Formula & Space group & Method & Result \\
\hline
europium hydride bromide (EuHBr) & P4/nmm & PET-OMat-S (machine-learned potential) & elastic stiffness constant C44 23.07 GPa; ν_VRH 0.219 \\
TlAlSe2 & I4/mcm & PBEsol & elastic stiffness constant C44 15.49 GPa; ν_VRH 0.284; speed of sound (longitudinal, polycrystalline) 2.970 km/s; aggregate shear-wave velocity V_S 1.631 km/s; Θ_D (elastic) 184.7 K \\
Nb5IrRh4 & P4/mmm & SevenNet-0 (machine-learned potential) & elastic stiffness constant C44 58.12 GPa; ν_VRH 0.411; speed of sound (longitudinal, polycrystalline) 5.095 km/s; aggregate shear-wave velocity V_S 1.984 km/s; Θ_D (elastic) 265.1 K \\
Hf3Ru2Pd & P4/mmm & PET-OMAD-S (machine-learned potential) & elastic stiffness constant C44 67.56 GPa; ν_VRH 0.333; speed of sound (longitudinal, polycrystalline) 4.387 km/s; aggregate shear-wave velocity V_S 2.196 km/s; Θ_D (elastic) 285.4 K \\
SrCaF2 & R-3m & PBEsol & elastic stiffness constant C44 22.78 GPa; ν_VRH 0.297 \\
NbVMo2 & Fm-3m & PBEsol & elastic stiffness constant C44 62.65 GPa; ν_VRH 0.343; speed of sound (longitudinal, polycrystalline) 6.128 km/s; aggregate shear-wave velocity V_S 2.997 km/s; Θ_D (elastic) 404.9 K \\
Co5NiCu & R3m & PET-OMat-S (machine-learned potential) & elastic stiffness constant C44 73.83 GPa; ν_VRH 0.287; speed of sound (longitudinal, polycrystalline) 5.713 km/s; aggregate shear-wave velocity V_S 3.124 km/s; Θ_D (elastic) 466.7 K \\
ScIn2CrO6 & R3 & r2SCAN & elastic stiffness constant C44 89.65 GPa; largest single-site spin moment (m_max) 2.587 Bohr magnetons; ν_VRH 0.306; speed of sound (longitudinal, polycrystalline) 7.068 km/s; aggregate shear-wave velocity V_S 3.737 km/s; Θ_D (elastic) 549.1 K \\